Within r2SCAN meta-GGA, Ag substituting for Ni at the Σ5 (310)[001] symmetric tilt grain boundary in CsCl-type NiAl (substituting on the most compressed Ni site, one solute atom per 0.78 nm²) (remark: not checked against measurements) is found to have a solute segregation energy, referenced to a substitutional site in bulk NiAl (negative values favour segregation) of 0.03 eV.